Computed values

Formula, Case, Theory, Remark, Result
amorphous SiO2 with 4.1 OH per nm², "reaction [C5H13O2Si]* + Ru(chd)(CO)3 → [C5H13O2Si]Ru(chd)(CO)2* + CO (Ru(chd)(CO)3 = tricarbonyl(1,3-cyclohexadiene)ruthenium) at a full inhibitor layer of trimethoxy(propyl)silane (bound by Si(nPr)(OMe)3 + H* → SiC5H13O2* + CH4O; 2.8 per nm²), less one molecule per cell,, 1.45 nm² cell, gas at 10 Pa", transition-state theory on optB88-vdW//r2SCAN+rVV10, not checked against measurements; an unconfirmed saddle; one patch of a glass that a learned potential made; the slab has a lower form; with estimated vibrations, log10 of the rate constant of the reaction from the adsorbed state in s⁻¹ (250 °C) -5.3
bare TiN(100), "reaction IMe → C5H7N2* + H* (by C-H scission, with the H going to the surface's N; IMe = 1,3-dimethylimidazol-2-ylidene), 1.16 nm² cell, gas at 10 Pa", transition-state theory on optB88-vdW//r2SCAN+rVV10, r2SCAN+rVV10 missed its lab check on sticking probabilities; with estimated vibrations, log10 of the rate constant of the reaction from the adsorbed state in s⁻¹ (250 °C) 2.9
amorphous Ta2O5 with 4.7 OH per nm², "reaction Hf(OtBu)4 → Hf(OtBu)3* + OtBu* (Hf(OtBu)4 = tetrakis(tert-butoxo)hafnium), 1.27 nm² cell, gas at 10 Pa", transition-state theory on ωB97M-V//r2SCAN+rVV10, r2SCAN+rVV10 missed its lab check on sticking probabilities; crowded by its periodic images; one patch of a glass that a learned potential made; the slab has a lower form; with estimated vibrations, log10 of the rate constant of the reaction from the adsorbed state in s⁻¹ (250 °C) 4.4
amorphous Si3N4 with 4.3 NH2 and 4.3 NH per nm², "reaction NH2* + butanal → N=C4H8* + H2O, 1.16 nm² cell, gas at 10 Pa", transition-state theory on rev-vdW-DF2//r2SCAN+rVV10, this method missed its lab check on sticking probabilities; its edge-sharing tetrahedra may be unusually reactive; one patch of a glass that a learned potential made; the slab has a lower form; with estimated vibrations, log10 of the rate constant of the reaction from the adsorbed state in s⁻¹ (250 °C) -2.0
amorphous HfO2 with 6.7 OH per nm², "reaction O-H* + Ru(tmm)(CO)3 → O-Ru(CO)3(tmm·H)* (Ru(tmm)(CO)3 = tricarbonyl(trimethylenemethane)ruthenium) at a full inhibitor layer of aniline (bound by aniline + OH* → C6H6N* + H2O; 4.2 per nm²), 1.19 nm² cell, gas at 10 Pa", transition-state theory on HSE06-D3(BJ)//r2SCAN+rVV10, "not checked against measurements; from a constrained structure, not a true saddle; one patch of a glass that a learned potential made; with estimated vibrations", log10 of the rate constant of the reaction from the adsorbed state in s⁻¹ (250 °C) -35.9
bare Cu(111) slab, "reaction [C2H3O2]* + Hf(NMe2)4 → NMe2* + [C2H3O2]Hf(NMe2)3* (Hf(NMe2)4 = tetrakis(dimethylamido)hafnium) at a full inhibitor layer of acetic acid (bound by AcOH → C2H3O2* + ½ H2; 6.7 per nm²), 1.48 nm² slab cell, gas phase at 10 Pa", transition-state theory on rev-vdW-DF2//r2SCAN+rVV10, "not checked against measurements; a lower path may exist; from a constrained structure, not a true saddle; with estimated vibrations", log10 of the rate constant of the reaction from the adsorbed state in s⁻¹ (250 °C) -18.8
bare Ru(0001), "reaction Ru(C6H6)(chd) → Ru(chd)* + C6H6* (Ru(C6H6)(chd) = (benzene)(1,3-cyclohexadiene)ruthenium) at a full inhibitor layer of butanethiol (bound by BuSH → C4H9S* + ½ H2; 5.7 per nm²), less one molecule per cell,, 1.57 nm² cell, gas at 10 Pa", transition-state theory on rev-vdW-DF2//r2SCAN+rVV10, "not checked against measurements; a structure isn't fully relaxed; an upper limit; from a constrained structure, not a true saddle; the true top may be higher; with estimated vibrations", log10 of the rate constant of the reaction from the adsorbed state in s⁻¹ (250 °C) -7.8
a-Al2O3 (7.2 OH/nm²), "reaction O-[C4H12NSi]* + MoOF4 → O-MoOF3* + [C4H12NSi]F at a full inhibitor layer of bis(dimethylamino)dimethylsilane (bound by SiMe2(NMe2)2 + H* → SiC4H12N* + C2H7N; 1.8 per nm²), 1.11 nm² slab cell, gas phase at 10 Pa", transition-state theory on rev-vdW-DF2//r2SCAN+rVV10, "not checked against measurements; from a constrained structure, not a true saddle; one patch of a glass that a learned potential made; other bonds change too; the slab has a lower form; with estimated vibrations", log10 of the rate constant of the reaction from the adsorbed state in s⁻¹ (400 °C) 1.6
native copper oxide modeled as Cu2O(100) with 5.6 bridging OH nm⁻², "reaction HfCl4 → HfCl3* + Cl* (with one of the surface's OH pulled off it and onto the Hf), 1.43 nm² slab cell, gas phase at 10 Pa", transition-state theory on optB88-vdW//r2SCAN+rVV10, r2SCAN+rVV10 missed its lab check on sticking probabilities; a lower path may exist, log10 of the rate constant of the reaction from the adsorbed state in s⁻¹ (250 °C) 7.9
bare W(110) slab, "reaction Hf(OiPr)4 → Hf(OiPr)3* + OiPr* (Hf(OiPr)4 = tetraisopropoxohafnium) at a full inhibitor layer of (dimethylamino)trimethylsilane (bound by SiMe3(NMe2) → SiC5H14N* + ½ H2; 2.0 per nm²), 1.48 nm² slab cell, gas phase at 10 Pa", transition-state theory on rev-vdW-DF2//r2SCAN+rVV10, "not checked against measurements; the inhibitors move aside, over an unknown barrier; with estimated vibrations", log10 of the rate constant of the reaction from the adsorbed state in s⁻¹ (250 °C) -18.9
"amorphous WO3 with an OH density of 4.1 nm⁻², as a model of native W oxide", "reaction Hf(MeCp)2Me(OMe) → Hf(MeCp)2(OMe)* + Me* (Hf(MeCp)2Me(OMe) = methoxo(methyl)bis(methylcyclopentadienyl)hafnium), 1.46 nm² slab cell, gas phase at 10 Pa", transition-state theory on optB88-vdW//r2SCAN+rVV10, r2SCAN+rVV10 missed its lab check on sticking probabilities; a lower path may exist; one patch of a glass that a learned potential made; with estimated vibrations, log10 of the rate constant of the reaction from the adsorbed state in s⁻¹ (250 °C) 0.1
bare Mo(110) slab, "reaction MoCl5 → MoCl4* + Cl* at a full inhibitor layer of butanal (bound by butanal → C4H7O* + ½ H2; 5.9 per nm²), 1.54 nm² slab cell, gas phase at 10 Pa", transition-state theory on rev-vdW-DF2//r2SCAN+rVV10, "not checked against measurements; each molecule is taken to wait as the bound ion; from a constrained structure, not a true saddle; the adsorbed precursor is ionized, so this holds only at about one per cell; the inhibitors move aside, over an unknown barrier; the rate leaves out the wait in a deeper state, so may be far too fast; the top may be a constrained point on the way into the layer; with estimated vibrations", log10 of the rate constant of the reaction from the adsorbed state in s⁻¹ (400 °C) 2.6